hexagonal Cd3BAsO3 in P63/mmc, lattice parameters set to Ca3BAsO3 values by r2SCAN50 -> calculated lowest direct bandgap 1.672 eV
tetragonal Al2S2Te in I41md by HSE -> calculated lowest direct bandgap 3.710 eV
CaZn3S2Se2 in Amm2 by HSE -> atomic volume 23.0 Å³ per atom
hexagonal Ni3InSn2 in P6/mmm by N12 -> formation energy -0.37 eV atom⁻¹
Cs2HfBr6 in R-3m by GAM -> atomic volume 39.0 Å³ per atom
HfMoC2 in P63/mmc by PBEsol+DMFT -> calculated VBM–CBM gap 0.00 eV
tetragonal Ti2CuGe in P4/mmm, +1% (001) biaxial strain by GGA-PBEsol -> calculated VBM–CBM gap 0.00 eV
rhombohedral SrTlB2O6 in R-3 by GGA-PBEsol -> formation energy -2.01 eV atom⁻¹